formula & system & method & remark & result \\
\hline
HfO$_2$($\bar{1}$11) (monoclinic, hydroxylated, 2.3 terminal OH nm⁻² + 2.3 bridging OH nm⁻²) & C atom (in C6H18HfN3; bonded to 3 H and N; one of 6 alike) of reacted Hf(NMe2)4 (split into C6H18HfN3 (on Hf and O) and C2H7N (with H from the slab, with no bond to the surface)), coverage = 0.76/nm2 & r²SCAN ΔSCF on r²SCAN+rVV10 geometries & its lab check passed, but had no case like this; other products may be lower & C 1s XPS binding energy referred to the vacuum level of the surface before adsorption and calibrated to a single measured peak 290.63 eV \\
initially pristine wurtzite ZnO(10$\bar{1}$0) with HCl adsorbed at 1.5 nm⁻² & reaction HCl(g) → HCl(surface, split or whole), 1.34 nm^2 surface supercell & (RPA+rSE)@PBEsol//r²SCAN+rVV10 & not checked against measurements & average ΔE of reaction over the coverage range from zero to the present coverage -2.10 eV \\
2×1-reconstructed silicon (100) surface with each dimer capped by one OH and one H, every OH at the same end along the row & reaction O-H* + AlCl3 → O-AlCl2* + HCl (first ligand exchange), slab area 1.18 nm² per cell & r²SCAN+rVV10 & - & change in zero-point energy from the adsorbed initial state to the transition state -0.08 eV; ΔZPE‡ relative to the separated reactants -0.02 eV; zero-point correction to the adsorption energy of the unreacted molecule 0.06 eV; reaction zero-point energy change ΔZPE (infinitely separated reactants to infinitely separated products) -0.07 eV \\
gas-phase ion-pair formation e⁻ + Rh(MeCp) → Rh⁺ + MeCp⁻ + e⁻ & - & B2GP-PLYP-D3(BJ)//ωB97X-D3(BJ) & not checked against measurements; an atom's spin-orbit lowering may be too small & 0 K thermochemical threshold energy 8.89 eV \\
reaction Si(CH3)(OC(CH3)(CHC(CH3)(O)))* → acac* + SiCH3* on Mo(110) & acac: acetylacetonate & optB88-vdW//rev-vdW-DF2 & not checked against measurements & energy change of the surface reaction, each species adsorbed on its own -0.76 eV \\
PH$_3$ adsorbate on a bare α-Al$_2$O$_3$(0001) slab & molecular adsorbate, areal density 0.73 nm⁻² & r²SCAN+rVV10 & - & E$_{def}$,surf 0.20 eV; E$_{def}$(adsorbate) 0.08 eV; interaction term of the adsorption energy, with adsorbate and surface in their deformed geometries -1.24 eV; nonlocal dispersion contribution to the adsorption energy -0.14 eV; change in zero-point energy upon adsorption 0.08 eV; highest adsorbate harmonic frequency 2483 cm^-1 \\
CH$_2$–TiSi$_2$(131) adsorption system (Strukturbericht C54 substrate, Si/Ti termination, Miller indices in the a < b < c setting) & - & rev-vdW-DF2 & - & sum of net atomic Bader charges over the adsorbate -1.19 e; work-function difference between the surface with and without the adsorbate, one adsorbate per 1.11 nm² -0.18 eV; largest harmonic frequency of the adsorbed species 2968 cm^-1 \\
unsupported ($\bar{1}$11) nanosheet comprising 5 cationic layers of m-ZrO$_2$ (P21/c) & peroxo groups on both surfaces from 4 additional O per 44 Å² on each & r²SCAN+rVV10 & not checked against measurements & mean metal–ligand bond distance ⟨d⟩ in metal layer 1 numbered from the surface and averaged over the two faces 2.154 Å; mean metal–ligand bond distance ⟨d⟩ in metal layer 2 numbered from the surface and averaged over the two faces 2.145 Å; mean metal–ligand bond distance ⟨d⟩ in metal layer 3 numbered from the surface and averaged over the two faces 2.146 Å \\
gas-phase reaction HfCpMe3 → HfCpMe2 + Me & - & a collision-limit estimate on PBE0-D3(BJ) & not checked against measurements & log10 of an upper bound on the high-pressure rate constant in s⁻¹ at 200 °C -15.8; log10 of an upper bound on the high-pressure rate constant in s⁻¹ at 300 °C -9.7; log10 of an upper bound on the high-pressure rate constant in s⁻¹ at 400 °C -5.5 \\
a regular C-C bond near the interface of SiO2 on the polar faces of 4H-SiC (model 4) & 1.1 Å into the 4H-SiC from interface 1, the Si face, (0001), of 4H-SiC against SiO2, at a site bonded to 1 C + 3 Si & hybrid DFT (HSE06) & one site in one model; one charge is only metastable; the defect moves or rebonds away from this site; this method missed its lab check; includes rebonding & ε$_{vert}$(+1 → 0) − E$_{VBM}$ of 4H-SiC 3.18 eV; lattice relaxation energy following the vertical +1 → 0 transition 4.07 eV; configuration-coordinate difference ΔQ between the +1 and 0 charge states 3.4 amu^½ Å \\
He–B pair (neutral atoms, isolated) & lowest electronic state found, unrestricted calculation & scalar-relativistic Hartree-Fock & unlike r2SCAN's & difference between the numbers of majority- and minority-spin electrons at 0.125 Å 3; difference between the numbers of majority- and minority-spin electrons at 0.25 Å 3; difference between the numbers of majority- and minority-spin electrons at 1 Å 3; difference between the numbers of majority- and minority-spin electrons at 1.1 Å 3 \\
amorphous indium gallium zinc oxide with an atomic ratio of In:Ga:Zn = 1:3:2 & O atom (neighbours Ga at 1.91 Å (which has 4 O), Ga at 1.95 Å (4 O), Zn at 2.01 Å (4 O), In at 2.29 Å (5 O); 2.62 Å from the defect) at an O vacancy (charge 0; the missing O was bonded to 2 In, 1 Ga and 1 Zn; nearest metals In at 1.4 Å, Ga at 1.6 Å, In at 2.5 Å, Zn at 2.6 Å and Ga at 3.7 Å) & HSE06 ΔSCF on r²SCAN geometries & not checked against measurements; a learned potential made the glass & oxygen 1s core-level binding energy minus its mean value in the film without defects 0.94 eV \\